We ran HSE06-D3(BJ)//r2SCAN+rVV10 on the reaction CH3* → CH3(g) (desorption of a radical) at a surface As adatom on otherwise clean InAs(111)B-2×2 (a neighbouring As bears nothing, 1.92 nm² cell) (remark: not checked against measurements) and found that its desorption energy is 1.01 eV.
We ran HSE06-D3(BJ)//r2SCAN+rVV10 on the reaction C2H5* → C2H5(g) (desorption of a radical) at a surface Ga atom on GaSb (110) surface, otherwise clean (a neighbouring Sb bears nothing, 1.58 nm² cell) (remark: not checked against measurements; its electronic state is in doubt) and found that its desorption energy is 1.30 eV.